Simulation summary

amorphous SiCN:H dielectric whose H atomic fraction is 39% (represented by Si36N22C28H54), reaction Si-CH3 + H2S → Si-SH + CH4 of one molecule with one Si-CH3 bond, at one 1.85 Å bond picked as typical, with the attacked Si bonded to 1 H, 2 N and 1 C, and the leaving C to 3 H and 1 Si at angles of 110°, 111° and 111° to the bond, before the molecule comes / r²SCAN+rVV10 (remark: the glass is a bond-switching model) / Bader effective charge of the Si being attacked 2.93 e / Bader effective charge of the departing C atom -0.78 e